DFT (r2SCAN) run on La4InGe in P21/m, Ba substituting for La (next to 2 Ge and 1 In), 1 in 16 finished: substitution energy = 0.58 eV
hybrid DFT (HSE06) run on TiMo₂NbC₄ in C2/m, (010) slab, 7.7 Å film finished: density of states within about 0.2 eV of the Fermi level = 0.362 states/eV per atom
MACE-MPA-0 (machine-learned potential) run on Y₄N₃ in R3̄m finished: volume = 17.4 Å³/atom
DFT (PBEsol) run on InAl2PSb2 in P3m1, neutral Al-on-P antisite, 54-atom cell, from the pure elements finished: defect formation energy = 1.85 eV
DFT (r2SCAN) run on InGa2YSc2N6 in Amm2 (remark: doubtful: the cell and its end members may not have kept one structure) finished: energy of mixing from InGa2Sc3N6 and InGa2Y3N6 in the Amm2 structure = 13.31 meV/atom
HISS run on NaMg₂AlS₄ in I4̄2m, (100) slab, 12.0 Å film (remark: doubtful: it includes the strain energy of another functional's geometry) finished: surface energy = 0.80 J/m2
PET-OMat-S (machine-learned potential) run on Cd₅SSeTe₃ in R3m (remark: without LO-TO splitting) finished: top optical phonon = 253 cm-1
r²SCAN+SOC run on Pd₄Au₅ in Immm, (001) slab, 11.9 Å film finished: density of states within about 0.2 eV of the Fermi level = 0.617 states/eV per atom
r²SCAN+D3(BJ)-ATM run on Ti₂Nb₅Mo in I4/mmm, (100) slab, 9.1 Å film finished: work function = 4.59 eV
hybrid DFT (HSE06) run on Rb₂CdSnTe₄ in I4̄2m finished: energy of formation = -0.76 eV/atom
DFT (PBEsol) run on Y₂SnC in R3̄m, (112̄0) slab, 7.2 Å film finished: surface energy = 1.28 J/m2
hybrid DFT (HSE06) run on Mg₄SnTe₅ in Imm2 finished: energy of formation = -0.80 eV/atom
PET-MAD-S 1.6+D3(BJ) (machine-learned potential) run on Fr₅Br₂I₃ in C2/m, (110) slab, 20.3 Å film finished: surface energy = 0.21 J/m2
hybrid DFT (HSE06) run on ZrTiSi₄ in Pmma, (100) slab, 7.2 Å film (remark: doubtful: it includes the strain energy of another functional's geometry) finished: surface energy = 1.68 J/m2
DFT (r2SCAN) run on TaPd7 in C2/m, Li substituting for Pd (next to 8 Pd and 4 Ta), 1 in 28 finished: density of states within about 0.4 eV of the Fermi level = 0.469 states/eV per atom
hybrid DFT (HSE06) run on AuCu I, vanadium dopant on an Au site, 1 in 16 finished: density of states within about 0.4 eV of the Fermi level = 0.230 states/eV per atom, spin polarisation near the Fermi level = -4.79 %, net spin moment of the cell = 3.188 μB, largest spin moment on one atom = 2.581 μB